First-principles data

crystal & symmetry & method & shear modulus μ [GPa] & Young's modulus [GPa] \\
\hline
Mn9Rh2Te9 & P-3 & r2SCAN meta-GGA & 24 & 65 \\